When Si on Hf's site next to Si on Hf's site in HfO2 (space group Pca21) (charge -1, spin 1/2, about C1 symmetry, nucleus: Si with 3 O at 1.65 to 1.69 Å, part of the defect and with the most spin) is calculated with PBEsol on HSE06 geometries (remark: this charge is never the stable one; the electron may be partly the host's own), the integrated spin magnetization in the atom's Voronoi volume is 0.572 electrons.